Within harmonic transition-state theory on optB88-vdW//rev-vdW-DF2, the reaction AlH* → Al* + H* on the Al/Co-terminated CoAl(110) surface (remark: the same calculation in rev-vdW-DF2 missed its lab check on barriers) is found to have a log10(kf/s⁻¹) at 200 °C of 11.1, a log10(kf/s⁻¹) at 300 °C of 11.4, a log10(kf/s⁻¹) at 400 °C of 11.7 and a 300 °C reverse rate constant per site at unit coverages, log10(k/s⁻¹) of 10.1.

Within DD-PBE0 on HSE06 geometries, the complex formed by Au on a lattice site and an interstitial C atom (Au_Si–C_i) in Si (charge -2, spin 1/2, about Cs symmetry, nucleus: Si with 4 Si at 2.30 to 2.36 Å, 3.35 Å from the atom with the most spin, mean of 2 alike) (remark: another electronic state than HSE06's) is found to have a local spin population from Voronoi analysis of 0.037 electrons.